## Ba2HgO2Br2 in C2/m, No. 12, [001] axis strained uniaxially by +2.4%
r2SCAN+D4 results
strain energy: 2.034 meV/atom
stress along the uniaxial loading direction (positive for tension): 1.023 GPa

## Hf3PtSe8 in P-3m1, No. 164, +0.8% isotropic strain within the (0001) plane
r2SCAN+D3(BJ) results
strain energy: 1.494 meV/atom
average in-plane stress (σ_xx + σ_yy)/2 (tensile > 0): 1.221 GPa

## InSbS3 in Cmc21, -1.2% uniaxial strain along [010]
rVV10 results
strain energy: 0.464 meV/atom
stress along the uniaxial loading direction (positive for tension): -0.510 GPa

## pyrite-type platinum dinitride, +0.8% isotropic strain within the (001) plane
DFT-PBEsol results
strain energy: 3.054 meV/atom
average in-plane stress (σ_xx + σ_yy)/2 (tensile > 0): 6.502 GPa

## Cu2ZnSnS4 in I-4, +1.2% biaxial strain in the (001) plane
DFT-PBEsol results
strain energy: 1.474 meV/atom
average in-plane stress (σ_xx + σ_yy)/2 (tensile > 0): 1.005 GPa

## Hg2InAlI4 in P1, No. 1, under biaxial strain of +2.25% in the (001) plane, other dimensions fixed
DFT (r2SCAN) results
strain energy: 2.725 meV/atom
average in-plane stress (σ_xx + σ_yy)/2 (tensile > 0): 0.451 GPa

## NiAs-type MgTe in P63/mmc, +0.5% biaxial strain in the (0001) plane
DFT (r2SCAN) results
strain energy: 0.447 meV/atom
average in-plane stress (σ_xx + σ_yy)/2 (tensile > 0): 0.539 GPa

## HgBe4S5 in I-4m2, -3% uniaxial strain along [110], other dimensions held
PET-OMAD-S+D3(BJ) (machine-learned potential) results
strain energy: 5.832 meV/atom
stress along the uniaxial loading direction (positive for tension): -4.048 GPa

## Ga2Se2Te in I41md, No. 109, [001] axis strained uniaxially by +0.5%
AM05 results
strain energy: 0.039 meV/atom
stress along the uniaxial loading direction (positive for tension): 0.179 GPa

## BaCaAs2 in P-6m2, No. 187, [1-100] axis strained uniaxially by +1%
SG4 results
strain energy: 0.505 meV/atom
stress along the uniaxial loading direction (positive for tension): 0.561 GPa

## LiVF6 in C2/m, No. 12, [001] axis strained uniaxially by -2.4%
r2SCAN+D3(BJ) results
strain energy: 0.744 meV/atom
stress along the uniaxial loading direction (positive for tension): -0.841 GPa

## IrAg2CuAl4 in P3m1, No. 156, [11-20] axis strained uniaxially by +0.8%
PET-MAD-S 1.6 (machine-learned potential) results
strain energy: 0.453 meV/atom
stress along the uniaxial loading direction (positive for tension): 1.143 GPa